Sc3Pb [I4/mmm], (100) surface, 6.5 Å film by PBEsol -> mean distance to the nearest neighbour 3.078 Å, distance between the film's outermost nuclei 4.407 Å, shortest distance between two atoms 3.050 Å
HgSr(110) slab [Pm-3m, no. 221], d_slab = 8.5 Å by PBE -> mean distance to the nearest neighbour 3.414 Å, distance between the film's outermost nuclei 5.653 Å, shortest distance between two atoms 3.364 Å
RuZrSi2(010) slab [Pmc2_1, no. 26], d_slab = 7.1 Å by PBEsol -> mean distance to the nearest neighbour 2.476 Å, distance between the film's outermost nuclei 5.994 Å, shortest distance between two atoms 2.419 Å
gamma-MoC [P-6m2], (11-20) surface, 5.8 Å film by PBEsol -> mean distance to the nearest neighbour 2.077 Å, distance between the film's outermost nuclei 4.125 Å, shortest distance between two atoms 2.017 Å
delafossite AlAgO2(11-20) slab [R-3m, no. 166], d_slab = 5.8 Å by PBEsol -> mean distance to the nearest neighbour 1.869 Å, distance between the film's outermost nuclei 4.478 Å, shortest distance between two atoms 1.769 Å
ZrSSe [C2/m, no. 12], 2D form, number of layers: 2 by r²SCAN+D3(BJ) -> mean distance to the nearest neighbour 2.598 Å, height between the outermost atoms 9.252 Å, mean spacing of the layers 6.061 Å
tetragonal Nb4N3(100) slab, d_slab = 8.7 Å by PBEsol -> mean distance to the nearest neighbour 2.118 Å, distance between the film's outermost nuclei 6.966 Å, shortest distance between two atoms 2.058 Å
bcc Fe(111) slab, d_slab = 12.2 Å by PBE -> mean distance to the nearest neighbour 2.420 Å, distance between the film's outermost nuclei 11.33 Å, shortest distance between two atoms 2.375 Å
Mg2BaSb2(10-11) slab [P-3m1, no. 164], d_slab = 11.2 Å by PBE -> mean distance to the nearest neighbour 2.945 Å, distance between the film's outermost nuclei 10.64 Å, shortest distance between two atoms 2.731 Å
2H-VTe2 [P63/mmc], sheet, 2 layers by rev-vdW-DF2 -> mean distance to the nearest neighbour 2.704 Å, height between the outermost atoms 10.34 Å, mean spacing of the layers 6.835 Å
CdI2-type FeBr2 [P-3m1, no. 164], 2D form, number of layers: 2 by rev-vdW-DF2 -> mean distance to the nearest neighbour 2.602 Å, height between the outermost atoms 9.242 Å, mean spacing of the layers 6.223 Å
HgS(10-10) slab [P6_3mc, no. 186], d_slab = 7.2 Å by PBEsol -> mean distance to the nearest neighbour 2.387 Å, distance between the film's outermost nuclei 7.406 Å, shortest distance between two atoms 2.309 Å
RuRh [R-3m], (11-20) surface, 4.0 Å film by PBEsol -> mean distance to the nearest neighbour 2.494 Å, distance between the film's outermost nuclei 2.470 Å, shortest distance between two atoms 2.407 Å
YNi2Si2 [I4/mmm], (100) surface, 3.9 Å film by PBEsol -> mean distance to the nearest neighbour 2.337 Å, distance between the film's outermost nuclei 2.366 Å, shortest distance between two atoms 2.252 Å
HfWTe8 [P422], (110) surface, 9.3 Å film by PBE -> mean distance to the nearest neighbour 2.817 Å, distance between the film's outermost nuclei 8.550 Å, shortest distance between two atoms 2.756 Å
Zn5S4Se(100) slab [Imm2, no. 44], d_slab = 7.7 Å by r2SCAN -> mean distance to the nearest neighbour 2.288 Å, distance between the film's outermost nuclei 6.385 Å, shortest distance between two atoms 2.257 Å